{"formula": "change from [TaO(NH3)(OH)3(H2O)] (distorted octahedron, spin multiplicity 1) to [TaO(NH3)(OH)3] (trigonal bipyramid, spin multiplicity 1) in aqueous medium", "case": "balanced by liquid water", "xc": "PBE0-D3(BJ)/SMD//B3LYP-D4 with no outer waters", "remark": "not checked against measurements", "standard Gibbs energy change at 25 °C [kJ/mol]": 0.2}
{"formula": "aqueous conversion of [Fe(C6H5N3)(H2O)5]³⁺ (octahedral, sextet, ligand bound by 1 ring N, protonated at ring N) to [Fe(C6H5N3)(H2O)6]³⁺ (capped trigonal prismatic, sextet, ligand bound by 1 ring N, protonated at ring N)", "case": "balanced by liquid water; ligand, in any protonation state: benzotriazole", "xc": "PBE0-D3(BJ)/SMD//B3LYP-D4 with no outer waters", "remark": "not checked against measurements", "standard Gibbs energy change at 25 °C [kJ/mol]": 40.7}
{"formula": "aqueous conversion of [Sn(C2H4NO2)(OH)3(H2O)] (distorted octahedral, singlet, ligand bound by 1 amine N and 1 carboxyl O) to [Sn(C2H4NO2)(OH)3] (trigonal bipyramidal, singlet, ligand bound by 1 amine N and 1 carboxyl O)", "case": "balanced by liquid water; ligand, in any protonation state: glycinate", "xc": "PBE0-D3(BJ)/SMD//B3LYP-D4 with no outer waters", "remark": "not checked against measurements", "standard Gibbs energy change at 25 °C [kJ/mol]": 14.1}
{"formula": "aqueous conversion of [Ca(H2O)9]²⁺ (tricapped trigonal prismatic, singlet) to [Ca(H2O)7]²⁺ (pentagonal bipyramidal, singlet)", "case": "balanced by liquid water", "xc": "PBE0-D3(BJ)/SMD//B3LYP-D4 with no outer waters", "remark": "not checked against measurements", "standard Gibbs energy change at 25 °C [kJ/mol]": -21.1}
{"formula": "aqueous conversion of [TiCl2(H2O)4]²⁺ (octahedral, singlet) to [TiCl2(H2O)5]²⁺ (pentagonal bipyramidal, singlet)", "case": "balanced by liquid water", "xc": "PBE0-D3(BJ)/SMD//B3LYP-D4 with no outer waters", "remark": "not checked against measurements", "standard Gibbs energy change at 25 °C [kJ/mol]": 29.7}
{"formula": "aqueous conversion of [WO2(H3SiO4)2(H2O)2] (distorted octahedral, singlet, ligand bound by 2 O, protonated at O ×6) to [WO(H3SiO4)2(OH)2(H2O)] (octahedral, singlet, ligand bound by 2 O, protonated at O ×6)", "case": "balanced by liquid water; ligand, in any protonation state: silicate", "xc": "ωB97M-V/SMD//B3LYP-D4 with no outer waters", "remark": "not checked against measurements", "standard Gibbs energy change at 25 °C [kJ/mol]": 3.7}
{"formula": "aqueous conversion of [Co(C2F3O2)(H2O)5]⁺ (octahedral, quartet, ligand bound by 1 carboxyl O) to [Co(C2F3O2)(H2O)4]⁺ (octahedral, quartet, ligand bound by 2 carboxyl O)", "case": "balanced by liquid water; ligand, in any protonation state: trifluoroacetate", "xc": "r²SCAN-D4/SMD//B3LYP-D4 with no outer waters", "remark": "not checked against measurements", "standard Gibbs energy change at 25 °C [kJ/mol]": 10.5}
{"formula": "aqueous conversion of [Ru(C2H5O7P2)(OH)(H2O)3]⁻ (octahedral, doublet, ligand bound by 2 phosphoryl O, protonated at alcohol O and phosphoryl O) to [Ru(C2H4O7P2)(H2O)4]⁻ (octahedral, doublet, ligand bound by 2 phosphoryl O, protonated at alcohol O)", "case": "balanced by liquid water; ligand, in any protonation state: 1-hydroxyethane-1,1-diphosphonate", "xc": "ωB97M-V/SMD//B3LYP-D4 with no outer waters", "remark": "not checked against measurements", "standard Gibbs energy change at 25 °C [kJ/mol]": 11.6}
{"formula": "aqueous conversion of [CeF2(OH)(H2O)2] (distorted trigonal bipyramidal, doublet) to [CeF2(OH)(H2O)] (tetrahedral, doublet)", "case": "balanced by liquid water", "xc": "LC-ωPBE-D3(BJ)/SMD//B3LYP-D4 with no outer waters", "remark": "not checked against measurements", "standard Gibbs energy change at 25 °C [kJ/mol]": 0.3}
{"formula": "aqueous conversion of [ZrCl(OH)2(H2O)3]⁺ (distorted octahedral, singlet) to [ZrCl(OH)2(H2O)4]⁺ (capped octahedral, singlet)", "case": "balanced by liquid water", "xc": "ωB97M-V/SMD//B3LYP-D4 with no outer waters", "remark": "not checked against measurements", "standard Gibbs energy change at 25 °C [kJ/mol]": 21.4}
{"formula": "aqueous conversion of [Zn(C2H2N3)(H2O)5]⁺ (octahedral, singlet, ligand bound by 1 ring N) to [Zn(C2H2N3)(H2O)4]⁺ (trigonal bipyramidal, singlet, ligand bound by 1 ring N)", "case": "balanced by liquid water; ligand, in any protonation state: 1,2,3-triazole", "xc": "PBE0-D3(BJ)/SMD//B3LYP-D4 with no outer waters", "remark": "not checked against measurements", "standard Gibbs energy change at 25 °C [kJ/mol]": -0.8}
{"formula": "the aqueous conversion of [AgI(H2O)] (linear, singlet) to [AgI(H2O)2] (T-shaped, singlet)", "case": "balanced by liquid water", "xc": "PBE0-D3(BJ)/SMD//B3LYP-D4 with no outer waters", "remark": "not checked against measurements", "standard Gibbs energy change at 25 °C [kJ/mol]": 4.2}
{"formula": "aqueous conversion of [Hg(NO3)(H2O)5]⁺ (octahedral, singlet, ligand bound by 1 O) to [Hg(NO3)(H2O)4]⁺ (octahedral, singlet, ligand bound by 2 O)", "case": "balanced by liquid water; ligand, in any protonation state: nitrate", "xc": "PBE0-D3(BJ)/SMD//B3LYP-D4 with no outer waters", "remark": "not checked against measurements", "standard Gibbs energy change at 25 °C [kJ/mol]": -7.8}
{"formula": "aqueous conversion of [Zn(C3H2O4)2(H2O)]²⁻ (trigonal bipyramidal, singlet, ligand bound by 4 carboxyl O) to [Zn(C3H2O4)2]²⁻ (tetrahedral, singlet, ligand bound by 4 carboxyl O)", "case": "balanced by liquid water; ligand, in any protonation state: malonate", "xc": "r²SCAN-D4/SMD//B3LYP-D4 with no outer waters", "remark": "not checked against measurements", "standard Gibbs energy change at 25 °C [kJ/mol]": 0.3}
{"formula": "aqueous conversion of [CoCl(OH)(H2O)4]⁺ (octahedral, singlet) to [CoCl(OH)(H2O)3]⁺ (trigonal bipyramidal, quintet)", "case": "balanced by liquid water", "xc": "ωB97M-V/SMD//B3LYP-D4 with no outer waters", "remark": "not checked against measurements; a closed shell was kept, though an open one is lower; a species may have a lower form", "standard Gibbs energy change at 25 °C [kJ/mol]": 14.9}
{"formula": "aqueous conversion of [Y(C2H3O2)(H2O)6]²⁺ (dodecahedral, singlet, ligand bound by 2 carboxyl O) to [Y(C2H3O2)(H2O)8]²⁺ (tricapped trigonal prismatic, singlet, ligand bound by 1 carboxyl O)", "case": "balanced by liquid water; ligand, in any protonation state: acetate", "xc": "ωB97M-V/SMD//B3LYP-D4 with 12 explicit outer waters and a learned potential's vibrations", "remark": "not checked against measurements; unsure by about 10 kJ/mol", "standard Gibbs energy change at 25 °C [kJ/mol]": 36.0}
{"formula": "aqueous conversion of [Pb(NH3)4(H2O)]²⁺ (roughly square pyramidal, singlet) to [Pb(NH3)4]²⁺ (seesaw, singlet)", "case": "balanced by liquid water", "xc": "LC-ωPBE-D3(BJ)/SMD//B3LYP-D4 with no outer waters", "remark": "not checked against measurements", "standard Gibbs energy change at 25 °C [kJ/mol]": -8.6}
{"formula": "aqueous conversion of [Co(C6H5O7)(OH)(H2O)2]²⁻ (distorted octahedral, quartet, ligand bound by 1 alcohol OH and 2 carboxyl O, protonated at coordinated alcohol O) to [Co(C6H5O7)(OH)(H2O)]²⁻ (trigonal bipyramidal, quartet, ligand bound by 1 alcohol OH and 2 carboxyl O, protonated at coordinated alcohol O)", "case": "balanced by liquid water; ligand, in any protonation state: citrate", "xc": "LC-ωPBE-D3(BJ)/SMD//B3LYP-D4 with no outer waters", "remark": "not checked against measurements", "standard Gibbs energy change at 25 °C [kJ/mol]": -14.4}
{"formula": "aqueous conversion of [Zn(C3H4N2)(OH)(H2O)3]⁺ (trigonal bipyramidal, singlet, ligand bound by 1 ring N, protonated at ring N) to [Zn(C3H3N2)(H2O)5]⁺ (octahedral, singlet, ligand bound by 1 ring N)", "case": "balanced by liquid water; ligand, in any protonation state: pyrazole", "xc": "ωB97M-V/SMD//B3LYP-D4 with 12 explicit outer waters and a learned potential's vibrations", "remark": "not checked against measurements; unsure by about 10 kJ/mol", "standard Gibbs energy change at 25 °C [kJ/mol]": 15.0}
{"formula": "aqueous conversion of [Cu(C2H3O3)(H2O)4]⁺ (octahedral, doublet, ligand bound by 1 alcohol OH and 1 carboxyl O, protonated at coordinated alcohol O) to [Cu(C2H3O3)(H2O)5]⁺ (octahedral, doublet, ligand bound by 1 carboxyl O, protonated at alcohol O)", "case": "balanced by liquid water; ligand, in any protonation state: glycolate", "xc": "LC-ωPBE-D3(BJ)/SMD//B3LYP-D4 with no outer waters", "remark": "not checked against measurements", "standard Gibbs energy change at 25 °C [kJ/mol]": 6.9}
{"formula": "aqueous conversion of [Ga(C7H5O2)(H2O)5]²⁺ (octahedral, singlet, ligand bound by 1 carboxyl O) to [Ga(C7H5O2)(H2O)4]²⁺ (octahedral, singlet, ligand bound by 2 carboxyl O)", "case": "balanced by liquid water; ligand, in any protonation state: benzoate", "xc": "ωB97M-V/SMD//B3LYP-D4 with no outer waters", "remark": "not checked against measurements", "standard Gibbs energy change at 25 °C [kJ/mol]": 15.0}
{"formula": "the aqueous conversion of [Cu(HSO4)(H2O)3] (distorted seesaw, singlet, ligand bound by 1 sulfuryl O, protonated at sulfuryl O) to [Cu(HSO4)(H2O)2] (T-shaped, singlet, ligand bound by 1 sulfuryl O, protonated at sulfuryl O)", "case": "balanced by liquid water; ligand, in any protonation state: sulfate", "xc": "r²SCAN-D4/SMD//B3LYP-D4 with no outer waters", "remark": "not checked against measurements", "standard Gibbs energy change at 25 °C [kJ/mol]": 1.4}
{"formula": "aqueous conversion of [ZrF3(H2O)5]⁺ (distorted square antiprismatic, singlet) to [ZrF3(H2O)4]⁺ (capped trigonal prismatic, singlet)", "case": "balanced by liquid water", "xc": "r²SCAN-D4/SMD//B3LYP-D4 with no outer waters", "remark": "not checked against measurements", "standard Gibbs energy change at 25 °C [kJ/mol]": -7.5}
{"formula": "the aqueous conversion of [Pb(C6H5N3)(H2O)4]²⁺ (roughly square pyramidal, singlet, ligand bound by 1 ring N, protonated at ring N) to [Pb(C6H5N3)(H2O)5]²⁺ (octahedral, singlet, ligand bound by 1 ring N, protonated at ring N)", "case": "balanced by liquid water; ligand, in any protonation state: benzotriazole", "xc": "r²SCAN-D4/SMD//B3LYP-D4 with no outer waters", "remark": "not checked against measurements", "standard Gibbs energy change at 25 °C [kJ/mol]": 10.0}
{"formula": "the aqueous conversion of [TaF4(OH)(H2O)] (octahedral, singlet) to [TaF4(OH)(H2O)2] (capped trigonal prismatic, singlet)", "case": "balanced by liquid water", "xc": "r²SCAN-D4/SMD//B3LYP-D4 with no outer waters", "remark": "not checked against measurements", "standard Gibbs energy change at 25 °C [kJ/mol]": 18.9}
{"formula": "aqueous conversion of [Sn(C6H5N3)(H2O)3]²⁺ (distorted seesaw, singlet, ligand bound by 1 ring N, protonated at ring N) to [Sn(C6H5N3)(H2O)2]²⁺ (trigonal pyramidal, singlet, ligand bound by 1 ring N, protonated at ring N)", "case": "balanced by liquid water; ligand, in any protonation state: benzotriazole", "xc": "LC-ωPBE-D3(BJ)/SMD//B3LYP-D4 with no outer waters", "remark": "not checked against measurements", "standard Gibbs energy change at 25 °C [kJ/mol]": 9.6}
{"formula": "aqueous conversion of [BiF2(OH)(H2O)2] (square pyramidal, singlet) to [BiF2(OH)(H2O)3] (octahedral, singlet)", "case": "balanced by liquid water", "xc": "ωB97M-V/SMD//B3LYP-D4 with 12 explicit outer waters and a learned potential's vibrations", "remark": "not checked against measurements; unsure by about 10 kJ/mol", "standard Gibbs energy change at 25 °C [kJ/mol]": 13.0}
{"formula": "aqueous conversion of [Co(C2H7NO)(H2O)4]³⁺ (octahedral, singlet, ligand bound by 1 alcohol OH and 1 amine N, protonated at coordinated alcohol O) to [Co(C2H7NO)(H2O)5]³⁺ (octahedral, singlet, ligand bound by 1 amine N, protonated at alcohol O)", "case": "balanced by liquid water; ligand, in any protonation state: ethanolamine", "xc": "ωB97M-V/SMD//B3LYP-D4 with 12 explicit outer waters and a learned potential's vibrations", "remark": "not checked against measurements; unsure by about 10 kJ/mol", "standard Gibbs energy change at 25 °C [kJ/mol]": 24.0}
{"formula": "aqueous conversion of [LaCl(H2O)7]²⁺ (square antiprismatic, singlet) to [LaCl(H2O)6]²⁺ (capped octahedral, singlet)", "case": "balanced by liquid water", "xc": "r²SCAN-D4/SMD//B3LYP-D4 with no outer waters", "remark": "not checked against measurements", "standard Gibbs energy change at 25 °C [kJ/mol]": 9.9}
{"formula": "aqueous conversion of [Ni(C6H12NO4)(H2O)2]⁺ (octahedral, triplet, ligand bound by 2 alcohol OH, 1 amine N and 1 carboxyl O, protonated at coordinated alcohol O ×2) to [Ni(C6H12NO4)(H2O)3]⁺ (octahedral, triplet, ligand bound by 1 alcohol OH, 1 amine N and 1 carboxyl O, protonated at alcohol O and coordinated alcohol O)", "case": "balanced by liquid water; ligand, in any protonation state: bicinate", "xc": "LC-ωPBE-D3(BJ)/SMD//B3LYP-D4 with no outer waters", "remark": "not checked against measurements", "standard Gibbs energy change at 25 °C [kJ/mol]": 15.9}
{"formula": "aqueous conversion of [Zn(C3H3NS)(H2O)5]²⁺ (octahedral, singlet, ligand bound by 1 ring N) to [Zn(C3H3NS)(H2O)4]²⁺ (trigonal bipyramidal, singlet, ligand bound by 1 ring N)", "case": "balanced by liquid water; ligand, in any protonation state: thiazole", "xc": "PBE0-D3(BJ)/SMD//B3LYP-D4 with no outer waters", "remark": "not checked against measurements", "standard Gibbs energy change at 25 °C [kJ/mol]": 8.0}
{"formula": "aqueous conversion of [CoCl(OH)(H2O)4]⁺ (octahedral, singlet) to [CoCl(OH)(H2O)4]⁺ (octahedral, quintet)", "xc": "ωB97M-V/SMD//B3LYP-D4 with 12 explicit outer waters and a learned potential's vibrations", "remark": "not checked against measurements; unsure by about 10 kJ/mol; a species may have a lower form", "standard Gibbs energy change at 25 °C [kJ/mol]": 23.0}